Computed values

Sr3BeN2O (P4/mmm) was studied in DFT-LDA, where its theoretical smallest direct gap equals 1.042 eV.